r2SCAN shifted to the HSE06 gap predicts that PdLi2P2O7 [Imma] has a direct absorption edge (α = 1 μm⁻¹) of 5.51 eV, a calculated onset–gap separation (E_onset − E_gap) of 2.55 eV, a direct absorption edge (α = 10 μm⁻¹) of 5.66 eV, a 589 nm absorption coefficient due to k-conserving transitions of 0.00 per μm and a maximum theoretical PV efficiency for a 0.5-micrometer-thick absorber (direct absorption only) of 0.2 %.
r2SCAN+rVV10 predicts that Na2KCsTe2 [P4mm] has a m_e* (∥ ab) of 0.27 m0 and an electron effective mass m_e* along the c direction of 0.26 m0.
r2SCAN gives V2PmPrO8 [I-4m2] (remark: 4f levels left out) a convex hull distance ΔE_hull of 2 meV per atom and a mass density of 4.90 g/cm^3.
r2SCAN gives MoHf4S [C2/m] a Hf 5d projected DOS at the Fermi level (states/eV per Hf atom) of 0.64, a Mo 4d projected DOS at the Fermi level (states/eV per Mo atom) of 0.27 and a S 3p projected DOS at the Fermi level (states/eV per S atom) of 0.049.
r2SCAN predicts that Ni2Mn3Y [Cmmm] has an interband ε_2 at 0.5 eV of 75, an interband ε_2 at 0.75 eV of 49, an interband ε_2 at 1 eV of 40, an interband ε_2 at 1.25 eV of 31, an interband ε_2 at 1.5 eV of 27 and an interband ε_2 at 2 eV of 20.
r2SCAN predicts that Sc5Pd4Au [P4/mmm] has a real part of the dielectric function at 633 nm of -4.6 and an optical dielectric constant (imaginary part, 633 nm) of 5.0.
HSE06 gives Rb4KTl3Br8 [R-3m] a calculated SOC-corrected band gap of 4.15 eV.
r2SCAN predicts that AgTe2F9 [P-1] has a bulk elastic modulus of 28 GPa.
r2SCAN+rVV10 predicts that Sc4SbTe3 [Cmmm] has a Sc 3d projected DOS at the Fermi level (states/eV per Sc atom) of 1.07, a Sb 5s projected DOS at the Fermi level (states/eV per Sb atom) of 0.005, a Sb 5p projected DOS at the Fermi level (states/eV per Sb atom) of 0.056, a Te 5s projected DOS at the Fermi level (states/eV per Te atom) of 0.005 and a Te 5p projected DOS at the Fermi level (states/eV per Te atom) of 0.063.
r2SCAN gives Ho2SiO4Se [Pbcm] an E_form of -3.33 eV per atom.
r2SCAN predicts that Mn2SbAs [P-6m2] has a Mn spin moment magnitude (with SOC) of 3.84 μ_B, a Sb spin moment magnitude (with SOC) of 0.18 μ_B, an As spin moment magnitude (with SOC) of 0.15 μ_B and a net spin moment with SOC of 7.49 μB per formula unit.
r2SCAN shifted to the HSE06 gap+SOC predicts that RbBi(SeO4)2 [R-3] has a refractive index for 589 nm light polarised normal to the c axis of 1.87 and an index of refraction along c at a wavelength of 589 nm of 1.90.